Ta3Ti3WIr5 (Cmmm, No. 65), 2/2 SL by r²SCAN -> average distance from Ta to its 14 nearest neighbors 2.971 angstrom